Calculated properties

Task: estimate the DFT (r2SCAN) result for the (101) surface of Ba3Mg2Sc2As2O5 (I4/mmm).
Answer: VBM depth below vacuum 2.85 eV

Task: estimate the r²SCAN+rVV10 result for the (010) surface of AlSb2 (Cmc21).
Answer: VBM depth below vacuum 5.09 eV

Q: What does r²SCAN+rVV10 give for a (102)-oriented tetragonal Al$_4$Sb$_3$As surface (I$\bar{4}$2m)?
A: The VBM depth below vacuum is 5.22 eV.

Q: What does DFT (r2SCAN) give for the (001) surface of Be2Ga2Al4O11 (C2/c)?
A: The VBM depth below vacuum is 7.25 eV.

Q: What does r²SCAN+rVV10 give for a (010)-oriented monoclinic InAl$_2$Sb$_3$ surface (Cc)?
A: The VBM depth below vacuum is 4.97 eV.

Task: estimate the DFT (r2SCAN) result for a (10$\bar{1}$0)-oriented 4H-barium manganite surface.
Answer: VBM depth below vacuum 3.99 eV

Q: What does DFT (r2SCAN) give for the (012) surface of LaNbO4 (P21/c)?
A: The VBM depth below vacuum is 6.78 eV.

Q: What does r²SCAN+rVV10 give for a (010)-oriented monoclinic CsRbC$_2$O$_4$ surface (P2$_1$/c)?
A: The VBM depth below vacuum is 4.51 eV.

Task: estimate the DFT (r2SCAN) result for a (101)-oriented monoclinic TiSi$_2$O$_6$ surface (C2/c).
Answer: VBM depth below vacuum 8.36 eV

Task: estimate the r²SCAN+rVV10 result for a (100)-oriented cubic Ba$_2$PdHfO$_6$ surface (Fm$\bar{3}$m).
Answer: VBM depth below vacuum 3.98 eV

Task: estimate the r²SCAN+rVV10 result for a (10$\bar{1}$4)-oriented rhombohedral SrCaO$_2$ surface (R$\bar{3}$m).
Answer: VBM depth below vacuum 3.96 eV

Q: What does DFT (r2SCAN) give for a (010)-oriented monoclinic beryllium sulfide surface (Cc)?
A: The VBM depth below vacuum is 5.32 eV.